First-principles data

crystal & symmetry & functional & result \\
\hline
fcc titanium & - & DFT (PBEsol) & near-Fermi-level density of states (DOS, window half-width ≈ 0.2 eV) 1.656 states/eV per atom; mean carrier speed at the Fermi energy 3.553 10⁵ m/s \\
Ga₂AlSb₃ & I4̄m2, #119 & DFT (PBE) & elastic modulus C33 73.66 GPa; elastic modulus C44 36.19 GPa; Hill-averaged Poisson ratio 0.241; H_V (empirical estimate) 4.403 GPa; v_L (polycrystal) 4.173 km/s; transverse sound velocity v_t of the polycrystalline aggregate 2.437 km/s \\